Simulation summary

DFT (r2SCAN) predicts that Fe5Ga [C2/m] has a rigidity modulus of 84 GPa and a Young's modulus (Y) of 214 GPa.

DFT (r2SCAN) predicts that quadruple perovskite DyCu3Mn4O12 has a rigidity modulus of 115 GPa and a Young's modulus (Y) of 297 GPa.

DFT (r2SCAN) predicts that CoGe2 [Cmce] has a rigidity modulus of 77 GPa and a Young's modulus (Y) of 197 GPa.

r²SCAN+rVV10 predicts that TiNiSi-type LaPtSn has a rigidity modulus of 39 GPa and a Young's modulus (Y) of 104 GPa.

r²SCAN+U predicts that DyVO3 [Pnma] has a rigidity modulus of 95 GPa and a Young's modulus (Y) of 246 GPa.

r²SCAN+rVV10 predicts that RaAg [P63/mmc] has a rigidity modulus of 7 GPa and a Young's modulus (Y) of 18 GPa.

r²SCAN+rVV10 predicts that Ba2ZnTeO6 [C2/m, No. 12] has a rigidity modulus of 54 GPa and a Young's modulus (Y) of 142 GPa.

r²SCAN+rVV10 gives Cu16Cd7CoSn8Te16S16 [Fmm2, No. 42] a rigidity modulus of 22 GPa and a Young's modulus (Y) of 58 GPa.

DFT (r2SCAN) predicts that CeNi2Al3 [P6/mmm, No. 191] has a rigidity modulus of 78 GPa and a Young's modulus (Y) of 190 GPa.

r²SCAN+rVV10 gives Zn2SiS4 [I-4, No. 82] a rigidity modulus of 34 GPa and a Young's modulus (Y) of 85 GPa.

DFT (r2SCAN) gives La2MnSb4 [P-4m2, No. 115] a rigidity modulus of 28 GPa and a Young's modulus (Y) of 72 GPa.

DFT (r2SCAN) gives Ba2In2O5 [Ima2] a rigidity modulus of 42 GPa and a Young's modulus (Y) of 111 GPa.

DFT (r2SCAN) predicts that CuCdAsO4 [Cmcm, No. 63] has a rigidity modulus of 34 GPa and a Young's modulus (Y) of 93 GPa.

DFT (r2SCAN) predicts that PbNd4Te3 [Cmmm] has a rigidity modulus of 32 GPa and a Young's modulus (Y) of 80 GPa.

DFT (r2SCAN) predicts that Mg3Rh3Ga [I4mm, No. 107] has a rigidity modulus of 67 GPa and a Young's modulus (Y) of 165 GPa.

DFT (r2SCAN) predicts that Sr3Zn2Sb4 [C2/m, No. 12] has a rigidity modulus of 23 GPa and a Young's modulus (Y) of 59 GPa.

DFT (r2SCAN) gives CaGaAlSe4 [P4/nbm] a rigidity modulus of 21 GPa and a Young's modulus (Y) of 53 GPa.

DFT (r2SCAN) predicts that Fe3Co [P4/mmm, No. 123] has a rigidity modulus of 101 GPa and a Young's modulus (Y) of 258 GPa.

r²SCAN+rVV10 predicts that CoTaTe2 [P21/c, No. 14] has a rigidity modulus of 20 GPa and a Young's modulus (Y) of 51 GPa.

DFT (r2SCAN) predicts that LaPtSbO6 [P312, No. 149] has a rigidity modulus of 54 GPa and a Young's modulus (Y) of 145 GPa.

r²SCAN+rVV10 gives NpSe3 [P21/m] a rigidity modulus of 16 GPa and a Young's modulus (Y) of 42 GPa.

DFT (r2SCAN) predicts that Nb2Pt3 [Immm, No. 71] has a rigidity modulus of 108 GPa and a Young's modulus (Y) of 283 GPa.

r²SCAN+rVV10 predicts that LiYbBi [Pnma] has a rigidity modulus of 29 GPa and a Young's modulus (Y) of 69 GPa.

DFT (r2SCAN) gives ZrFe2Si2 [Pbcm, No. 57] a rigidity modulus of 98 GPa and a Young's modulus (Y) of 244 GPa.

r²SCAN+rVV10 gives Li2MoBr6 [R-3, No. 148] a rigidity modulus of 11 GPa and a Young's modulus (Y) of 27 GPa.

DFT (r2SCAN) predicts that fluorite-type PtAl2 [Fm-3m] has a rigidity modulus of 45 GPa and a Young's modulus (Y) of 123 GPa.

DFT (r2SCAN) predicts that Ti5ZnSb2 [I4/mcm, No. 140] has a rigidity modulus of 71 GPa and a Young's modulus (Y) of 180 GPa.

DFT (r2SCAN) gives Nb3AlC2 [P63/mmc, No. 194] a rigidity modulus of 148 GPa and a Young's modulus (Y) of 361 GPa.

DFT (r2SCAN) predicts that Sb(BF4)F4 [P21/c] has a rigidity modulus of 5 GPa and a Young's modulus (Y) of 12 GPa.

DFT (r2SCAN) predicts that BaIr2O6 [P-31m, No. 162] has a rigidity modulus of 33 GPa and a Young's modulus (Y) of 90 GPa.

DFT (r2SCAN) predicts that Pd6CuSn2 [P42/mnm, No. 136] has a rigidity modulus of 41 GPa and a Young's modulus (Y) of 113 GPa.

DFT (r2SCAN) predicts that FeRh6Ga5 [Cmmm, No. 65] has a rigidity modulus of 84 GPa and a Young's modulus (Y) of 222 GPa.